First-principles data

We ran r2SCAN on an In atom (neighbours O at 2.08, 2.08, 2.12, 2.24, 2.28 and 2.39 Å; nearest metal Ga at 3.01 Å) in low-density a-InGaZnO4 model with ρ = 4.75 g·cm⁻³ (defect-free, melt-quenched sample 2) (remark: not checked against measurements; a learned potential made the glass) and found that its In 1s binding energy shift in the initial-state approximation, relative to the In mean in the pristine film is -0.53 eV.